Computed values

WCl<sub>5</sub> + CH<sub>3</sub>CH<sub>2</sub>OH → W(CH<sub>3</sub>CH<sub>2</sub>O)Cl<sub>4</sub> + HCl (gas-phase protonolysis)
functional: ωB97X-D3(BJ)
internuclear separation of the reacting W–Cl bond in the first reactant: 2.30 angstrom
Mayer's bond order for the reacting tungsten-chlorine bond in the first-listed reactant: 1.10
q<sub>Hirshfeld</sub>(W) in the first reactant: 0.51 e
H–O bond length (reacting bond, second reactant): 0.96 angstrom
Mayer bond order of the reacting H-O bond in the second reactant: 0.98

bare amorphous InGaZnO4, one impact of a neutral 5 eV H atom, incident along the normal, aimed at a point 0.1 Å from the highest In atom, on a line that passes 1.69 Å from O at the top and 0.10 Å from In 1.2 Å below the top, slab at 0 K, depths below the host's highest atom, negative above it
functional: r2SCAN molecular dynamics
remark: one trajectory, not a mean; a learned potential made the glass
projectile d<sub>NN</sub> (t = 12.4 fs): 2.06 angstrom
projectile d<sub>NN</sub> (t = 14.5 fs): 2.48 angstrom
projectile d<sub>NN</sub> (t = 16.6 fs): 2.96 angstrom